Computed values

BaPt2In(10-10) surface (space group P63/mmc), 12.0 Å film
functional: r2SCAN
mean distance to the nearest neighbour: 2.808 Å
distance between the film's outermost nuclei: 10.44 Å
shortest distance between two atoms: 2.635 Å

HfMn2P2, (100) slab, about 8 Å thick (on the ordered crystal's own axes), with Cr for the outermost Mn
functional: PBEsol
mean distance to the nearest neighbour: 2.322 Å
height between the outermost atoms: 5.902 Å
distance from a replaced site to the nearest atom of the rest of the film: 2.243 Å